[harmonic transition-state theory on r2SCAN+rVV10//rev-vdW-DF2] reaction MoCp2Cl2* + H* → MoCp2Cl* + HCl* on Mo(110) precovered with 11.4 H per nm², lateral cell area: 1.75 nm² (remark: the same calculation in rev-vdW-DF2 missed its lab check on clean surfaces' barriers; an adsorbed state may be short-lived; a lower path, on which other bonds change too, may exist; only an estimate, as no saddle converged; may be too fast, as any rise to the separated fragments isn't counted): log₁₀(k1/s⁻¹), forward step, per site with θ = 1 for each adsorbed reactant, T = 200 °C = -21.4, log₁₀(k1/s⁻¹), forward step, per site with θ = 1 for each adsorbed reactant, T = 300 °C = -15.4, log₁₀(k1/s⁻¹), forward step, per site with θ = 1 for each adsorbed reactant, T = 400 °C = -11.1